Simulation summary

We ran r2SCAN meta-GGA on a Ga atom (with a share of the trapped electrons; neighbours O at 1.90, 1.90 and 1.95 Å; nearest metal In at 2.60 Å; 2.38 Å from the defect) at interstitial H (charge -1; as a hydroxyl; nearest metals Ga at 2.4 Å, In at 2.5 Å, Ga at 2.8 Å, Ga at 2.9 Å and In at 3.0 Å) in amorphous In-Ga-Zn oxide (In:Ga:Zn = 1:2:1) (remark: a learned potential made the glass; it may ionize in a larger cell; metals trap two of the electrons, and in HSE06 such forms are almost never as stable as charge +1; includes a lasting rearrangement of the glass) and found that its Δn_s in the atomic sphere relative to the same atom without the defect is 0.14.
When an In atom (with a share of the trapped electrons; neighbours O at 2.04, 2.05, 2.23, 2.35 and 2.49 Å; nearest metal Ga at 3.00 Å; 2.1 Å from the defect) at an O vacancy (charge 0; the missing O was bonded to 2 In and 2 Zn; nearest metals Zn at 1.7 Å, In at 1.9 Å, In at 2.1 Å, Zn at 2.6 Å and Zn at 3.2 Å) in amorphous InGaZnO4 (cooled at 270 K/ps) is calculated with r2SCAN meta-GGA (remark: a learned potential made the glass), the Δn_s in the atomic sphere relative to the same atom without the defect is 0.05.
We ran r2SCAN meta-GGA on an In atom (with a share of the trapped electrons; neighbours O at 2.22, 2.30, 2.31 and 2.42 Å; nearest metal Ga at 2.57 Å; 2.07 Å from the defect) at an O vacancy holding one H (charge -1; as H on metal; the missing O was bonded to 2 In, 1 Ga and 1 Zn; nearest metals Ga at 1.9 Å, Zn at 1.9 Å, In at 2.1 Å, In at 2.3 Å and In at 3.7 Å) in a-In–Ga–Zn–O with cation ratio In:Ga:Zn = 3:1:2 (remark: a learned potential made the glass; metals trap two of the electrons, and in HSE06 such forms are almost never as stable as charge +1) and found that its Δn_s in the atomic sphere relative to the same atom without the defect is 0.21.
When an In atom (with a share of the trapped electrons; neighbours O at 2.12, 2.16, 2.16 and 2.16 Å; nearest metal Ga at 2.81 Å; 5.45 Å from the defect) at interstitial H (charge -1; as a hydroxyl; nearest metals In at 2.6 Å, Ga at 2.7 Å, In at 2.7 Å, In at 2.7 Å and In at 2.8 Å) in amorphous In-Ga-Zn oxide (In:Ga:Zn = 10:1:1) is calculated with r2SCAN meta-GGA (remark: a learned potential made the glass; it may ionize in a larger cell; metals trap two of the electrons, and in HSE06 such forms are almost never as stable as charge +1), the Δn_s in the atomic sphere relative to the same atom without the defect is 0.06.
We ran r2SCAN meta-GGA on an In atom (with a share of the trapped electrons; neighbours O at 2.13, 2.23, 2.29, 2.31 and 2.50 Å; nearest metal In at 2.98 Å; 1.99 Å from the defect) at an O vacancy (charge 0; the missing O was bonded to 2 In, 1 Ga and 1 Zn; nearest metals In at 1.6 Å, In at 2.0 Å, Zn at 2.5 Å, Ga at 2.8 Å and Zn at 3.6 Å) in a-In–Ga–Zn–O with cation ratio In:Ga:Zn = 5:1:3 (remark: a learned potential made the glass) and found that its Δn_s in the atomic sphere relative to the same atom without the defect is 0.08.
We ran r2SCAN meta-GGA on an In atom (with a share of the trapped electrons; neighbours O at 2.10, 2.13, 2.19 and 2.21 Å; nearest metal Zn at 2.91 Å; 2.13 Å from the defect) at an O vacancy holding one H (charge -1; as H on metal; the missing O was bonded to 4 In; nearest metals In at 1.9 Å, In at 2.1 Å, In at 2.3 Å, In at 2.6 Å and Zn at 3.1 Å) in In-Zn-O in the amorphous phase (In:Zn at. ratio 1:1) (remark: a learned potential made the glass; it may ionize in a larger cell; metals trap two of the electrons, and in HSE06 such forms are almost never as stable as charge +1) and found that its Δn_s in the atomic sphere relative to the same atom without the defect is 0.05.
We ran r2SCAN meta-GGA on an In atom (with a share of the trapped electrons; neighbours O at 2.20, 2.30 and 2.45 Å; nearest metal Ga at 3.03 Å; 2.65 Å from the defect) at interstitial H (charge -1; as a hydroxyl; nearest metals Zn at 2.4 Å, In at 2.7 Å, In at 2.8 Å, Ga at 2.8 Å and Ga at 3.0 Å) in a-In–Ga–Zn–O with cation ratio In:Ga:Zn = 1:3:2 (remark: a learned potential made the glass; it may ionize in a larger cell; metals trap two of the electrons, and in HSE06 such forms are almost never as stable as charge +1) and found that its Δn_s in the atomic sphere relative to the same atom without the defect is 0.38.
When an In atom (with a share of the trapped electrons; neighbours O at 2.10, 2.14 and 2.19 Å; nearest metal Ga at 2.64 Å; 2.02 Å from the defect) at an O vacancy (charge 0; the missing O was bonded to 1 In and 2 Ga; nearest metals Ga at 2.0 Å, In at 2.0 Å, Ga at 2.7 Å, Ga at 3.2 Å and In at 3.5 Å) in In-Ga-O in the amorphous phase (In:Ga at. ratio 3:1) is calculated with r2SCAN meta-GGA (remark: a learned potential made the glass), the Δn_s in the atomic sphere relative to the same atom without the defect is 0.18.
We ran r2SCAN meta-GGA on an In atom (with a share of the trapped electrons; neighbours O at 2.11, 2.16, 2.26 and 2.28 Å; nearest metal In at 2.72 Å; 4.43 Å from the defect) at interstitial H (charge -1; as a hydroxyl; nearest metals Ga at 2.3 Å, In at 2.5 Å, In at 2.5 Å, In at 2.8 Å and Ga at 2.9 Å) in a-In–Ga–Zn–O with cation ratio In:Ga:Zn = 3:1:1 (remark: a learned potential made the glass; it may ionize in a larger cell; metals trap two of the electrons, and in HSE06 such forms are almost never as stable as charge +1; includes a lasting rearrangement of the glass) and found that its Δn_s in the atomic sphere relative to the same atom without the defect is 0.17.
When an In atom (with a share of the trapped electrons; neighbours O at 2.13, 2.22 and 2.32 Å; nearest metal In at 2.77 Å; 4.4 Å from the defect) at interstitial H (charge -1; as a hydroxyl; nearest metals In at 2.5 Å, In at 2.7 Å, Ga at 2.8 Å, In at 2.8 Å and In at 2.9 Å) in a-In–Ga–Zn–O with cation ratio In:Ga:Zn = 2:2:1 is calculated with r2SCAN meta-GGA (remark: a learned potential made the glass; metals trap two of the electrons, and in HSE06 such forms are almost never as stable as charge +1), the Δn_s in the atomic sphere relative to the same atom without the defect is 0.14.
When an In atom (with a share of the trapped electrons; neighbours O at 2.08, 2.26, 2.32 and 2.40 Å; nearest metal Zn at 2.64 Å; 3.47 Å from the defect) at interstitial H (charge -1; as a hydroxyl; nearest metals Zn at 2.3 Å, Zn at 2.4 Å, In at 2.5 Å, Ga at 2.6 Å and Ga at 2.8 Å) in a-In–Ga–Zn–O with cation ratio In:Ga:Zn = 1:1:2 is calculated with r2SCAN meta-GGA (remark: a learned potential made the glass; it may ionize in a larger cell; metals trap two of the electrons, and in HSE06 such forms are almost never as stable as charge +1), the Δn_s in the atomic sphere relative to the same atom without the defect is 0.20.
When an In atom (with a share of the trapped electrons; neighbours O at 2.19, 2.21, 2.32, 2.36 and 2.38 Å; nearest metal In at 2.89 Å; 3.18 Å from the defect) at interstitial H (charge -1; as a hydroxyl; nearest metals In at 2.7 Å, In at 2.7 Å, In at 2.8 Å, In at 3.0 Å and In at 3.1 Å) in amorphous form of In2O3 is calculated with r2SCAN meta-GGA (remark: a learned potential made the glass; it may ionize in a larger cell; metals trap two of the electrons, and in HSE06 such forms are almost never as stable as charge +1), the Δn_s in the atomic sphere relative to the same atom without the defect is 0.11.
We ran r2SCAN meta-GGA on a Ga atom (with a share of the trapped electrons; neighbours O at 1.85, 1.87 and 1.93 Å; nearest metal Ga at 2.38 Å; 4.27 Å from the defect) at interstitial H (charge -1; as a hydroxyl; nearest metals Ga at 2.2 Å, Ga at 2.4 Å, Zn at 2.4 Å, Zn at 2.6 Å and Zn at 2.7 Å) in amorphous Ga-Zn oxide (Ga:Zn = 1:1) (remark: a learned potential made the glass; metals trap two of the electrons, and in HSE06 such forms are almost never as stable as charge +1; includes a lasting rearrangement of the glass) and found that its Δn_s in the atomic sphere relative to the same atom without the defect is 0.10.
We ran r2SCAN meta-GGA on an In atom (with a share of the trapped electrons; neighbours O at 2.08, 2.09 and 2.17 Å; nearest metal Zn at 2.86 Å; 1.47 Å from the defect) at an O vacancy (charge 0; the missing O was bonded to 1 In, 1 Ga and 2 Zn; nearest metals In at 1.5 Å, Ga at 1.8 Å, Zn at 1.8 Å, Zn at 2.8 Å and Ga at 3.7 Å) in a-In–Ga–Zn–O with cation ratio In:Ga:Zn = 2:1:1 (remark: a learned potential made the glass) and found that its Δn_s in the atomic sphere relative to the same atom without the defect is 0.09.
We ran r2SCAN meta-GGA on a Ga atom (with a share of the trapped electrons; neighbours O at 1.91, 1.96 and 1.99 Å; nearest metal Ga at 2.80 Å; 1.75 Å from the defect) at an O vacancy (charge 0; the missing O was bonded to 2 Ga and 2 Zn; nearest metals Ga at 1.5 Å, Ga at 1.7 Å, Zn at 2.5 Å, Zn at 2.6 Å and Ga at 3.3 Å) in Ga-Zn-O in the amorphous phase (Ga:Zn at. ratio 5:1) (remark: a learned potential made the glass) and found that its Δn_s in the atomic sphere relative to the same atom without the defect is 0.12.
When an In atom (with a share of the trapped electrons; neighbours O at 2.07, 2.10, 2.30 and 2.43 Å; nearest metal Ga at 2.80 Å; 1.67 Å from the defect) at an O vacancy (charge 0; the missing O was bonded to 1 In, 1 Ga and 2 Zn; nearest metals Ga at 1.6 Å, In at 1.7 Å, Zn at 2.4 Å, Zn at 2.5 Å and Zn at 3.5 Å) in a-In–Ga–Zn–O with cation ratio In:Ga:Zn = 4:1:1 is calculated with r2SCAN meta-GGA (remark: a learned potential made the glass), the Δn_s in the atomic sphere relative to the same atom without the defect is 0.10.
When an In atom (with a share of the trapped electrons; neighbours O at 2.11, 2.17, 2.28, 2.28 and 2.46 Å; nearest metal Ga at 2.81 Å; 2.15 Å from the defect) at an O vacancy (charge 0; the missing O was bonded to 1 In and 3 Ga; nearest metals Ga at 1.3 Å, In at 2.2 Å, Ga at 2.4 Å, Ga at 3.0 Å and In at 3.5 Å) in amorphous In-Ga oxide (In:Ga = 1:5) is calculated with r2SCAN meta-GGA (remark: a learned potential made the glass), the Δn_s in the atomic sphere relative to the same atom without the defect is 0.08.
When a Ga atom (with a share of the trapped electrons; neighbours O at 1.92, 2.04 and 2.27 Å; nearest metal Ga at 2.49 Å; 4.92 Å from the defect) at interstitial H (charge -1; as a hydroxyl; nearest metals Ga at 2.3 Å, Ga at 2.5 Å, Ga at 2.6 Å, Ga at 2.9 Å and Ga at 3.2 Å) in amorphous form of Ga2O3 is calculated with r2SCAN meta-GGA (remark: a learned potential made the glass; metals trap two of the electrons, and in HSE06 such forms are almost never as stable as charge +1; includes a lasting rearrangement of the glass), the Δn_s in the atomic sphere relative to the same atom without the defect is 0.28.
We ran r2SCAN meta-GGA on a Zn atom (with a share of the trapped electrons; neighbours O at 1.94, 2.02 and 2.49 Å; nearest metal Zn at 2.49 Å; 4.71 Å from the defect) at an O vacancy holding one H (charge -1; as H on metal; the missing O was bonded to 1 In and 2 Zn; nearest metals Zn at 1.8 Å, In at 2.1 Å, Zn at 2.8 Å, Zn at 2.8 Å and Zn at 3.0 Å) in a-In–Ga–Zn–O with cation ratio In:Ga:Zn = 1:3:6 (remark: a learned potential made the glass; it may ionize in a larger cell; metals trap two of the electrons, and in HSE06 such forms are almost never as stable as charge +1) and found that its Δn_s in the atomic sphere relative to the same atom without the defect is 0.10.
When an In atom (with a share of the trapped electrons; neighbours O at 2.08, 2.13, 2.23 and 2.52 Å; nearest metal Ga at 2.69 Å; 1.69 Å from the defect) at an O vacancy (charge 0; the missing O was bonded to 1 In, 1 Ga and 1 Zn; nearest metals Ga at 1.5 Å, In at 1.7 Å, Zn at 2.3 Å, In at 3.2 Å and Zn at 3.4 Å) in amorphous In-Ga-Zn oxide (In:Ga:Zn = 4:2:3) is calculated with r2SCAN meta-GGA (remark: a learned potential made the glass), the Δn_s in the atomic sphere relative to the same atom without the defect is 0.11.